| Formula | Space group | Case | experiment | Functional | Remark | Result |
|---|---|---|---|---|---|---|
| ordered Cd0.2Zn0.8Te | I-4m2, #119 | - | - | DFT-LDA | - | hole mass (harmonic mean over directions) 0.174 m_e |
| RuCo3Si8 | Cmmm, #65 | at 5 gigapascals | - | r2SCAN meta-GGA | - | density of states within about 0.4 eV of the Fermi level 0.372 states/eV per atom |
| La2YAlO6 | Pm | - | - | r2SCAN meta-GGA | doubtful: it includes the strain energy of another functional's geometry | energy of formation -3.6 eV per atom |
| SnPbSeTe | - | ultrathin sheet | - | HSE06@PBE | doubtful | electron affinity 3.5 eV |
| Ca4BiAs | I4mm | - | - | MACE-MPA-0 (machine-learned potential) | - | bulk modulus 32 GPa |
| ordered Mg0.5Zn0.5O | P3m1, #156 | +1.6% (0001) biaxial strain, out-of-plane dimension fixed | - | DFT (PBE) | - | mean electron mass 0.27 electron masses |
| Rb2AgInBr6 | Fm-3m | +1.2% biaxial strain in the (001) plane | - | DFT (PBEsol) | - | density 4.466 g/cm³; mean distance to the nearest neighbour 2.921 Å; shortest distance from Br to its first shell of neighbours 2.688 Å; longest distance from Br to its first shell of neighbours 2.802 Å; strain normal to the (001) plane -0.942 % |
| cubic perovskite cesium magnesium fluoride | - | +3% strain along the [111] axis, no transverse cell relaxation | - | WC | - | mean electron mass 0.43 electron masses |
| ordered Hf0.5Zr0.5S2 | P2_1/m, #11 | - | - | DFT (PBE) | - | volume 20 Å³ per atom |
| Cd2SnGeO6 | R3, #146 | - | - | DFT (PBEsol) | - | volume 11 Å³ per atom |
| In2AlP2As | Imm2, #44 | uniaxial strain ε = -1% along [010] | - | LDA (VWN) | - | theoretical band gap 0.9 eV |
| CdI2 (cadmium iodide) | R3m, #160 | - | CdI2 (CdI2 type, P-3m1): formation enthalpy -48 kcal/mol (298 K) | r2SCAN+D4 | doubtful: it includes the strain energy of another functional's geometry | energy of formation -0.9 eV per atom |